Calculated properties

- Tl4Mo5O17 (P-1): r2SCAN meta-GGA bulk modulus 24 GPa
- BaZnGa3 (I4mm, #107): r2SCAN meta-GGA bulk modulus 53 GPa
- InGaO3 (Ibca, #73): r2SCAN meta-GGA bulk modulus 187 GPa
- Ir2TaGa (P4/mmm, #123): r2SCAN meta-GGA bulk modulus 274 GPa
- Eu2PdGe (Amm2, #38): r2SCAN+rVV10 bulk modulus 50 GPa
- Sr4CdO5 (I4/m, #87): r2SCAN meta-GGA bulk modulus 100 GPa
- AgGaI4 (I-4, #82): r2SCAN+rVV10 bulk modulus 12 GPa
- Tm2Mo2C3 (C2/m, #12): r2SCAN meta-GGA bulk modulus 173 GPa
- NiSb2 (Pnnm): r2SCAN meta-GGA bulk modulus 96 GPa
- ordered Sc0.125Ga0.875N (Cm, #8): r2SCAN+rVV10 bulk modulus 191 GPa
- Ba3MgTl (Pmc21, #26): r2SCAN+rVV10 bulk modulus 17 GPa
- CuIn2PS2 (I-4m2, #119): r2SCAN+rVV10 bulk modulus 74 GPa
- ScMn2Al5 (I4/mmm, #139): DFT (PBEsol) bulk modulus 114 GPa
- Cu3TaSe3S (R3m, #160): r2SCAN meta-GGA bulk modulus 39 GPa
- Na2Mn(SO4)2 (C2/c): r2SCAN+U+rVV10 bulk modulus 50 GPa
- Cu7Cr8SnO32 (P-1, #2): r2SCAN+U bulk modulus 55 GPa
- Tb2Er3Si4 (P21/c, #14): r2SCAN meta-GGA bulk modulus 83 GPa
- Ti3Zn3O (Fd-3m, #227): DFT (PBEsol) bulk modulus 151 GPa
- BaAg2SiS4 (I222, #23): r2SCAN meta-GGA bulk modulus 45 GPa
- NdCu4Si2 (Cmmm, #65): r2SCAN meta-GGA bulk modulus 125 GPa
- Pr4Al3Si (Pmm2): r2SCAN meta-GGA bulk modulus 58 GPa
- ZrGa3 (I4/mmm, #139): r2SCAN meta-GGA bulk modulus 109 GPa
- BiMgScSe4 (P2/m, #10): r2SCAN+rVV10 bulk modulus 54 GPa
- Ni5Rh6 (P-1, #2): r2SCAN+rVV10 bulk modulus 235 GPa